r2SCAN+rVV10 gives orthorhombic Sc2Te3 (Fddd) a bulk modulus B of 42 GPa. r2SCAN+rVV10 predicts that the (102) surface of tetragonal ordered Mg0.25Hg0.25Zn0.5S (I-42m) has a surface formation energy of 0.60 J/m2. PBE0 gives K8Li8Pb7RhF48 (C2) (remark: the magnetic order is undecided) a max. atomic moment of 0.62 μ_B and a magnetic polarization J of 0.01 T. DFT-PBEsol gives orthorhombic Sc3RuC4 (Immm) an E_f of -0.54 eV per atom.